First-principles data

- cubic TaGaO$_4$ in #216: MS-B86bl m$_e$* 0.82 m_e
- rhombohedral Cs2PbSeSO8 in R3m: r2SCAN m$_e$* 0.84 m_e
- monoclinic Al$_2$LiS$_3$I in #8: LDA (remark: doubtful) m$_e$* 0.51 m_e
- monoclinic In$_2$Al$_2$AsSb$_3$ in #5: LDA m$_e$* 0.04 m_e